RbRhTe2 (space group R-3m, rhombohedral) by the study of doping limits (r2SCAN+rVV10, against HSE06's band edges) => E_F − E_V at the p-type doping limit -0.65 eV, n-type doping limit below the conduction band minimum 0.65 eV
AcHO (space group F-43m) by the study of doping limits (r2SCAN, against HSE06's band edges) => E_F − E_V at the p-type doping limit 3.17 eV, n-type doping limit below the conduction band minimum 0.87 eV
ordered Au3Sn3.5Si1.5P6 (space group R3, rhombohedral) by the study of doping limits (r2SCAN+rVV10, against HSE06's band edges) => E_F − E_V at the p-type doping limit -0.25 eV, n-type doping limit below the conduction band minimum 0.19 eV
CuAgP4 (space group P21) by the study of doping limits (r2SCAN, against HSE06's band edges) => E_F − E_V at the p-type doping limit -0.94 eV, n-type doping limit below the conduction band minimum 0.51 eV